Simulation summary

1. F-modified (100) Si (2×1 reconstruction, starting termination of 1 OH + 1 H per dimer, OH on one side of the row only, 1.7 F-for-OH substitutions per nm²), recoil ejection of F from the surface, F atom 0.66 Å below the topmost atom, with 1 F-Si bond to the surface, recoil along the outward surface normal, 1.18 nm² cell, 0 K: r2SCAN (remark: this method missed its lab check on differences between elements' cohesive energies) frozen-geometry removal energy E_rem of neutral F 5.79 eV